When A15 Nb₃Te is calculated with PET-OMAD-S (machine-learned potential), the polycrystalline longitudinal elastic wave velocity vl is 5.612 km s⁻¹, the polycrystalline transverse sound velocity is 3.140 km s⁻¹ and the ΘD (elastic) is 397.7 K.
When Pb₂Cs₂BrCl₅ in Cm is calculated with PBEsol, the polycrystalline longitudinal elastic wave velocity vl is 2.521 km s⁻¹, the polycrystalline transverse sound velocity is 1.272 km s⁻¹ and the ΘD (elastic) is 131.4 K.
When Nb₃HfC₄ in Pm-3m is calculated with PET-OMat-S (machine-learned potential), the polycrystalline longitudinal elastic wave velocity vl is 7.370 km s⁻¹, the polycrystalline transverse sound velocity is 4.258 km s⁻¹ and the ΘD (elastic) is 620.2 K.
When BeMgO₂ in Cm is calculated with r²SCAN, the polycrystalline longitudinal elastic wave velocity vl is 8.977 km s⁻¹, the polycrystalline transverse sound velocity is 4.573 km s⁻¹ and the ΘD (elastic) is 728.5 K.
We ran MACE-MPA-0 (machine-learned potential) on Ag₅La in F-43m and found that its polycrystalline longitudinal elastic wave velocity vl is 3.406 km s⁻¹, its polycrystalline transverse sound velocity is 1.670 km s⁻¹ and its ΘD (elastic) is 202.0 K.
When InAl5P6 in C222 is calculated with HSE06, the polycrystalline longitudinal elastic wave velocity vl is 7.298 km s⁻¹, the polycrystalline transverse sound velocity is 4.113 km s⁻¹ and the ΘD (elastic) is 491.6 K.
We ran PBEsol on In₂SbP in Cm and found that its polycrystalline longitudinal elastic wave velocity vl is 3.960 km s⁻¹, its polycrystalline transverse sound velocity is 2.123 km s⁻¹ and its ΘD (elastic) is 227.9 K.
We ran PBEsol on ZnCs₄AsP in R3m and found that its polycrystalline longitudinal elastic wave velocity vl is 2.383 km s⁻¹, its polycrystalline transverse sound velocity is 1.271 km s⁻¹ and its ΘD (elastic) is 121.3 K.